formula; case; method; remark; isotropic hyperfine constant A_iso of ¹¹⁵In [MHz]; smallest-magnitude principal value of the ¹¹⁵In hyperfine tensor [MHz]; ¹¹⁵In HFCC (intermediate-magnitude principal component) [MHz]; principal value of A(¹¹⁵In) with the largest magnitude [MHz]
amorphous In-Ga-Zn oxide (In:Ga:Zn = 1:3:2); "In atom (neighbours O at 2.09, 2.09, 2.15, 2.20 and 2.24 Å; nearest metal In at 3.26 Å; 4.94 Å from the defect) at an O vacancy holding one H (charge 0; as H on metal; the missing O was bonded to 1 In and 2 Ga; nearest metals Ga at 1.8 Å, Ga at 2.0 Å, In at 2.4 Å, Zn at 3.3 Å and In at 3.6 Å)"; HSE06 on r²SCAN geometries; "not checked against measurements; a learned potential made the glass; this method's Ga and In couplings were 30 to 70% too small in two measured radicals; the isotropic part lacks core polarization; this form is never the stable one in HSE06"; 111; 109; 109; 114
In-Ga-O in the amorphous phase (In:Ga at. ratio 1:5); "In atom (neighbours O at 2.16, 2.17, 2.22 and 2.23 Å; nearest metal Ga at 3.14 Å; 4.79 Å from the defect) with the most spin in its sphere at an O vacancy holding one H (charge 0; as H on metal; the missing O was bonded to 1 In and 2 Ga; nearest metals Ga at 1.9 Å, In at 2.2 Å, Ga at 2.3 Å, Ga at 3.1 Å and Ga at 3.5 Å)"; LAK on r²SCAN geometries; "not checked against measurements; a learned potential made the glass; the isotropic part lacks core polarization; this form is never the stable one in HSE06"; 3529; 3447; 3448; 3691